Simulation summary

[RPBE] full-Heusler Co2TiSn, (110) surface plane (remark: on (110), nearest to Co and Ti): barrier to splitting gaseous NH3 in RPBE = 0.14 eV, barrier to splitting adsorbed NH3 in RPBE = 0.90 eV, transition-state energy for splitting NH3 in RPBE = 0.14 eV
[RPBE] ThGeO [Cmcm, No. 63], (021) surface plane (remark: on (021), N next to Th, H to Ge and Th): barrier to splitting gaseous NH3 in RPBE = 0.31 eV, barrier to splitting adsorbed NH3 in RPBE = 1.00 eV, transition-state energy for splitting NH3 in RPBE = 0.31 eV